Computed values

Formula & Symmetry & Theory & E_f [eV/atom] \\
\hline
Mg1 O2 Sn1 & P4mm & LDA & -1.8 \\